{"formula": "CoCuSn2", "sg": "P-6m2", "xc": "DFT-LDA", "average DOS within approximately ±0.2 eV of the Fermi level [states/eV per atom]": 0.744}
{"formula": "Fe4Pt4Ni", "sg": "No. 139", "xc": "BEEF-vdW", "average DOS within approximately ±0.2 eV of the Fermi level [states/eV per atom]": 1.022, "spin polarization near the Fermi level [%]": -58.00, "largest atomic spin magnetic moment [μ_B]": 2.839}
{"formula": "D019 Fe3Ga", "case": "(10-10) facet, 4.4 Å thin film", "xc": "HSE", "average DOS within approximately ±0.2 eV of the Fermi level [states/eV per atom]": 0.408, "spin polarization near the Fermi level [%]": -4.49, "largest atomic spin magnetic moment [μ_B]": 2.945}
{"formula": "Al5S8", "sg": "No. 216", "case": "(001) facet, 4.9 Å thin film", "xc": "HSE", "average DOS within approximately ±0.2 eV of the Fermi level [states/eV per atom]": 0.341}
{"formula": "ScPd", "case": "(110)-oriented film, ca. 9 Å thick", "xc": "HSE", "average DOS within approximately ±0.2 eV of the Fermi level [states/eV per atom]": 0.612}
{"formula": "Zr3Ir", "sg": "No. 121", "case": "(101) facet, 12.5 Å thin film", "xc": "r²SCAN", "average DOS within approximately ±0.2 eV of the Fermi level [states/eV per atom]": 1.128}
{"formula": "Mg2PdSn2", "case": "(101)-oriented film, approximately 9 Å thick, indexed in the ordered unit cell, with Cd on the outermost Mg sites", "xc": "optB88-vdW", "average DOS within approximately ±0.2 eV of the Fermi level [states/eV per atom]": 0.247}
{"formula": "PtNiSb4", "sg": "No. 10", "case": "(110) facet, 12.6 Å thin film", "xc": "r²SCAN+rVV10", "average DOS within approximately ±0.2 eV of the Fermi level [states/eV per atom]": 0.275}
{"formula": "Ti2NbZn", "sg": "No. 139", "case": "(100) facet, 7.9 Å thin film", "xc": "TM", "average DOS within approximately ±0.2 eV of the Fermi level [states/eV per atom]": 1.339}
{"formula": "TaNb6Co6", "sg": "No. 166", "case": "(10-11) facet, 8.4 Å thin film", "xc": "HSE", "average DOS within approximately ±0.2 eV of the Fermi level [states/eV per atom]": 0.825}
{"formula": "ordered Sb2Se0.5Te2.5", "sg": "No. 44", "case": "(100) facet, 8.7 Å thin film", "xc": "r²SCAN+D4", "average DOS within approximately ±0.2 eV of the Fermi level [states/eV per atom]": 0.359}
{"formula": "Au5In2", "sg": "C2/c", "case": "(001) surface, 11.3 Å film", "xc": "AM05", "average DOS within approximately ±0.2 eV of the Fermi level [states/eV per atom]": 0.323}
{"formula": "Mg2Au4AgAl", "sg": "No. 166", "case": "(11-20) facet, 4.5 Å thin film", "xc": "r²SCAN", "average DOS within approximately ±0.2 eV of the Fermi level [states/eV per atom]": 0.388}
{"formula": "Rh2Pt3", "sg": "No. 139", "case": "(110) facet, 7.7 Å thin film", "xc": "r²SCAN", "average DOS within approximately ±0.2 eV of the Fermi level [states/eV per atom]": 1.585}
{"formula": "Pt5Ni4", "sg": "I4/mmm", "case": "(110) surface, 11.3 Å film", "xc": "GGA-PBEsol", "average DOS within approximately ±0.2 eV of the Fermi level [states/eV per atom]": 1.597, "spin polarization near the Fermi level [%]": -45.83, "largest atomic spin magnetic moment [μ_B]": 0.788}
{"formula": "Cu2Si", "sg": "P-62m", "case": "(10-10) surface, 21.9 Å film", "xc": "GGA-PBEsol", "average DOS within approximately ±0.2 eV of the Fermi level [states/eV per atom]": 0.268}